With rVV10, we obtain for a freestanding sheet of monoclinic TaOI2 in C2/m (layer number N = 1) a cleavage energy of 0.33 J/m^2.
Calculations on the (010) surface of monoclinic Pb3SnS4 in C2/m (slab thickness = 6.2 Å) with r²SCAN+SOC yield a calculated band gap of 0.00 eV.
Calculations on gold substituting for copper in tetragonal copper aluminate in I4_1/amd (1 in every 4 substituted) with OFR2 (remark: doubtful: it includes the strain energy of another functional's geometry) yield a ΔE_sub of 2.87 eV.
With HSE, we obtain for the (010) surface of monoclinic Ca5MnP4 in Cm (slab thickness = 8.1 Å) (remark: not the ground state) an ionisation energy of 3.36 eV.
Calculations on bismuth substituting for tellurium in orthorhombic ordered WSe1.5Te0.5 in Pmm2 (1 in every 4 substituted) with optB88-vdW (remark: doubtful: it includes the strain energy of another functional's geometry) yield a ΔE_sub of 1.50 eV.
With MACE-MPA-0 (machine-learned potential), we obtain for a neutral Sn-on-Y antisite in MgYSn2 in P4/mmm (32-atom cell, from the pure elements) an E_form of 2.52 eV.
With vdW-DF2, we obtain for orthorhombic TiTaW2 in Imm2 a minimum optical phonon frequency ω_min at the Γ point (imaginary modes negative) of 117.2 cm-1.
With HSE, we obtain for rhombohedral SrLaAsS in R3m an E_form of -2.00 eV/atom.
Calculations on rhodium substituting for silicon in γ-pentaniobium trisilicide (1 in every 12 substituted) with SevenNet-0 (machine-learned potential) yield a ΔE_sub of 1.00 eV.
Calculations on carbon substituting for phosphorus (next to 4 Nb, 4 P and 1 Ta) in tetragonal TaNbSi2P2 in P4mm (1 in every 16 substituted) with TM yield a density of states within about 0.4 eV of the Fermi energy of 0.238 states/eV per atom.
Calculations on a (001) film of Tl2ZrBr6 (about 12 Å thick (on the ordered crystal's own axes), with Cl for the outermost Br) with r²SCAN yield an electron affinity (EA) of 3.93 eV.
With HISS, we obtain for the (100) surface of orthorhombic CaGa2Sn in Pnma (slab thickness = 10.7 Å) (remark: doubtful: it includes the strain energy of another functional's geometry) a specific surface energy of 0.65 J/m^2.
With GGA-PBEsol, we obtain for Ga substituting for Sb (site 3 of 3) in La4Ni3Sb8 in Fmm2 (1 in 16) a ΔE_sub of 0.70 eV.
Calculations on As substituting for Se (site 3 of 3) in Mg2CdSe3 in Cc (16.7% As) with AK13 yield a calculated ε(lowest unoccupied) − ε(highest occupied) of 0.394 eV.
Calculations on a neutral germanium vacancy (next to 3 Pd) in hexagonal La2PdCuGe2 in P-6m2 (24-atom cell, chemical potentials of the pure elements) with r²SCAN+SOC (remark: doubtful: the cell's symmetry or starting geometry may have kept it from a lower structure) yield an E_form of 2.52 eV.
Calculations on a neutral palladium antisite on the tellurium site in a sheet of PtPd2Te3Se3 (36-atom cell, chemical potentials of the pure elements) with r²SCAN yield an E_form of 1.35 eV.